First-principles data

Compound  Space group  System  Method  Remark  Result
Y8PtSe3S4  R-3m  -  rMS-RPBEl  -  density of states within about 0.4 eV of the Fermi level 0.464 states/eV per atom
Fe4Ir7Ni intermetallic  P-3m1, No. 164  Zn dopant on a Fe site (site 2 of 2), 6.25% Zn  GGA-PBEsol  -  lattice constant a 2.662 Å; lattice constant c 25.35 Å; mean distance from the doped site to its 12 nearest neighbours 2.644 Å; change in volume per atom 0.430 %
BaPdGe  P213  (001) surface, 13.5 Å film  r2SCAN+D3(BJ)  -  density of states within about 0.2 eV of the Fermi level 0.485 states/eV per atom
Mo6Co intermetallic  I4/mmm, No. 139  -  r²SCAN  -  magnetic moment 0.43 μB per atom
BaSr3Pd intermetallic  I4mm, No. 107  -  r²SCAN  -  volume 47.9 Å³ per atom
MgPtIn intermetallic  F-43m, No. 216  (110) surface plane, 11.1 Å film  GGA-PBEsol  -  surface energy 1.02 J/m²
anti-NiAs-type rhodium monoboride  -  neutral Rh-site vacancy, 32-atom cell, B-rich  MACE-MPA-0 (machine-learned potential)  -  formation energy 1.57 eV
Mg2Zn2Se3Te  Cm, No. 8  neutral Mg-site vacancy (site 1 of 2), 32-atom cell  HSE06  doubtful: the moment doesn't fit the electron count, so bands are partly filled on this k-mesh  calculated widest gap near the Fermi level 2.044 eV; calculated gap between filled and empty levels 0.000 eV; net spin moment of the cell 1.5 μB; largest spin moment on one atom 0.538 μB
wurtz-stannite Cu2CdSiS4  -  Nb dopant on a Cd site, 1 in 4  r2SCAN+rVV10  -  net spin moment of the cell 1 μB; largest spin moment on one atom 0.644 μB
chalcopyrite ZnSnAs2  I-42d  Ta substituting for Sn, 1 in 8  WC  -  net spin moment of the cell 0.926 μB; largest spin moment on one atom 0.594 μB
Fe9ReGe8  Cm  middle pair  MACE-MPA-0 (machine-learned potential)  -  interaction energy of the pair (negative for attraction) 0.376 eV
hafnium tungsten carbide HfW3C4  C2/m, No. 12  -  r²SCAN  -  shortest distance between two atoms 2.126 Å
tetragonal scheelite bismuth orthovanadate  -  As dopant on a vanadium site, 1 in 4  HSE06  -  calculated widest gap near the Fermi level 3.336 eV; calculated gap between filled and empty levels 3.336 eV
B4AsP3  P-43m, No. 215  -  GGA-PBEsol  -  calculated band gap 1.02 eV
SrCa3Zn intermetallic  Cm, No. 8  (010) surface plane, 6.2 Å film  HSE12s  -  work function 2.82 eV
LiCe2O3H  Immm  (100) surface, 6.9 Å film  SevenNet-0 (machine-learned potential)  -  surface energy 0.90 J/m²
TlNO2  P3121  -  HSE12s  -  calculated smallest direct gap 3.513 eV
Sr2HgO2Br2  C2/m, No. 12  neutral Hg-site vacancy, 28-atom cell  r2SCAN+rVV10  -  calculated gap between filled and empty levels 1.357 eV
beta-BaCu2S2  -  -  GGA-PBEsol  -  calculated gap between filled and empty levels 0.378 eV
Mo4S5Se2Te  Pm, No. 6  two-dimensional crystal, 2 layers  HISS  doubtful  ionization energy 5.24 eV
neptunium trihydride (NpH3)  P-3m1, No. 164  Y dopant on a Np site, 1 in 12  LDA  -  density of states within about 0.4 eV of the Fermi level 1.199 states/eV per atom; spin polarisation near the Fermi level 8.22 %; net spin moment of the cell 3.755 μB; largest spin moment on one atom 2.744 μB
KZnB3O6  P-1, No. 2  Bi dopant on a Zn site, 1 in 4  vdW-DF  -  net spin moment of the cell 1 μB
In4Al3PAs6  R3m, No. 160  Ti dopant on an In site (site 1 of 4), 1 in 12  r2SCAN+rVV10  doubtful: the run may have ended in a false, metastable or unconverged electronic or spin state  calculated widest gap near the Fermi level 0.241 eV; calculated gap between filled and empty levels 0.000 eV
(110) AgAsO3 surface  C2/m, No. 12  16.3 Å film  GGA-PBEsol  -  mean distance to the nearest neighbour 1.912 Å; distance between the film's outermost nuclei 16.02 Å; shortest distance between two atoms 1.678 Å
manganese copper sulfide Mn4CuS8  F-43m, No. 216  -  r²SCAN  not the ground state  lattice constant a 9.763 Å; density 3.853 g/cm³; mean distance to the nearest neighbour 2.310 Å; shortest distance between two atoms 2.248 Å
ordered CdSe0.5S0.5  P3m1, No. 156  -  M08-HX  -  calculated band gap 3.91 eV
La2RhBi4 intermetallic  P-4m2, No. 115  Si dopant on a Bi site (site 2 of 3), 1 in 16  TM  -  density of states within about 0.4 eV of the Fermi level 0.700 states/eV per atom
tetragonal AIS  -  vanadium dopant on an Ag site, 25% V  HSE06  doubtful: the moment doesn't fit the electron count, so bands are partly filled on this k-mesh  calculated gap between filled and empty levels 0.000 eV; net spin moment of the cell 3.738 μB; largest spin moment on one atom 2.720 μB
SnSi5C2Ge4  P1, No. 1  neutral Si-site vacancy (site 4 of 5), 24-atom cell, from the pure elements  BEEF-vdW  doubtful: it includes the strain energy of another functional's geometry  formation energy -0.95 eV
titanium molybdenum silicide TiMoSi  Pnma, No. 62  (001) surface plane, 4.0 Å film  PBEsol+DMFT  -  calculated band gap 0.00 eV
In4AlAs3Sb2  R3m, No. 160  -  r²SCAN  -  density of states within about 0.2 eV of the Fermi level 0.030 states/eV per atom
uranium trisilicide (USi3)  Pm-3m, No. 221  -  r²SCAN  -  density of states within about 0.2 eV of the Fermi level 0.687 states/eV per atom; mean Fermi velocity 4.580 10⁵ m/s